## InFe7N2 in P4/mmm, #123
LDA results
N(E) within ~0.2 eV of EF: 0.988 states/eV per atom
spin polarisation near the Fermi level: -39.79 %
largest single-site spin moment (m_max): 2.767 μB